First-principles data

| compound | space group | system | theory | remark | result |
|---|---|---|---|---|---|
| alpha-Al2O3 | - | H_i-Mg_Al, charge 0, C1 symmetry, local vibrational mode: the 2nd highest of 3, a bend or wag of H across its bond to O | r²SCAN | - | kinetic energy distribution (KED) fraction for the H atom in the defect 0.96; tilt of the defect H atom's oscillation direction away from the c-axis 59 ° |
| diamond cubic Si | Fd-3m | Al on Si's site next to interstitial O, charge +1, C2v symmetry, local vibrational mode: the 3rd highest of 3 | r²SCAN | - | kinetic energy distribution (KED) fraction for the O atom in the defect 0.61; squared amplitude of the normalised mass-weighted eigenvector on a Si atom 1.81 Å from the defect O, larger of 2 such values 0.08; lesser of the fractional contributions to the mode kinetic energy from the 2 Si neighbours 1.81 Å away from the O of the defect 0.07; vibration angle of the defect's O atom from a ⟨110⟩ direction 0 ° |
| beta-Si3N4 | P63/m, no. 176 | H_i-Ge_Si, charge +1, C1 symmetry, local vibrational mode: the 3rd highest of 4, a bend or wag of H across its bond to N | r²SCAN | - | kinetic energy distribution (KED) fraction for the H atom in the defect 0.94; mode kinetic energy fraction on N at 1.07 Å from the defect's H 0.04; tilt of the defect H atom's oscillation direction away from the c-axis 89 ° |
| 4H-SiC | - | Ti_Si-C_Si, 4H polytype, charge 0, C1 symmetry, local vibrational mode: the 4th highest of 5 found about its light atoms, mostly of atoms other than the defect's C, in a phonon gap | r²SCAN | the defect has a further local mode, which wasn't calculated | kinetic energy distribution (KED) fraction for the C atom in the defect 0.03 |
| m-HfO2 | - | Zr_Hf-C_O, charge +4, at a 3-fold site of O, C1 symmetry, local vibrational mode: the 3rd highest of 3 | r²SCAN | may lie within the host's longitudinal optical band | mode kinetic energy fraction on O at 1.30 Å from the defect's C 0.45; mode kinetic energy fraction on O at 1.32 Å from the defect's C 0.39; kinetic energy distribution (KED) fraction for the C atom in the defect 0.12 |
| α-quartz SiO2 | - | K_i-C_O, charge +2, C1 symmetry, local vibrational mode: the only one, in a phonon gap | r²SCAN | may lie within the host's longitudinal optical band | kinetic energy distribution (KED) fraction for the C atom in the defect 0.77; squared amplitude of the normalized mass-weighted eigenvector on a Si atom 1.93 Å from the defect C 0.07; mode kinetic energy fraction on O at 1.52 Å from the defect's C 0.07; squared amplitude of the normalized mass-weighted eigenvector on a Si atom 1.92 Å from the defect C 0.05; tilt of the defect C atom's oscillation direction away from the c-axis 49 ° |
| GaN | - | N_i-Fe_Ga, charge -1, Cs symmetry, local vibrational mode: the 3rd highest of 3, in a phonon gap | r²SCAN | - | kinetic energy distribution (KED) fraction for the N atom in the defect 0.40; normalised kinetic energy distribution (KED) weight in the mode for a neighbouring N atom 1.40 Å away from the defect's N 0.27; squared amplitude of the normalized mass-weighted eigenvector on a Fe atom 1.89 Å from the defect N 0.04; tilt of the defect N atom's oscillation direction away from the c-axis 29 ° |
| m-ZrO2 | - | H_i-F_O, charge 0, at a 3-fold site of O, C1 symmetry, local vibrational mode: the 3rd highest of 3 | r²SCAN | - | kinetic energy distribution (KED) fraction for the H atom in the defect 0.81; mode kinetic energy fraction on O at 2.19 Å from the defect's H 0.07; mode kinetic energy fraction on O at 2.26 Å from the defect's H 0.06 |
| InGaZnO4 | P2/m, no. 10 | Si_Ga-Al_Ga, Ga and Zn ordered in rows, charge +1, C1 but nearly Cs symmetry, local vibrational mode: the 5th highest of 6 | r²SCAN | - | mode kinetic energy fraction on O at 1.74 Å from the defect's Al 0.36; kinetic energy distribution (KED) fraction for the Al atom in the defect 0.17; kinetic energy distribution (KED) fraction for the Si atom in the defect 0.11; mode kinetic energy fraction on O at 1.66 Å from the defect Si atom (higher value of 2 such neighbors) 0.11; fractional contribution to the mode's kinetic energy from the smaller contributor of 2 oxygen atoms 1.66 Å from the defect's silicon 0.11; mode kinetic energy fraction on O at 1.67 Å from the defect's Si 0.08 |
| monoclinic Ga2O3 | - | N_i, charge -1, at a 3-fold site of O, Cs symmetry, local vibrational mode: the only one, mainly a stretch of O-N | r²SCAN | - | mode kinetic energy fraction on O at 1.43 Å from the defect's N 0.55; kinetic energy distribution (KED) fraction for the N atom in the defect 0.42 |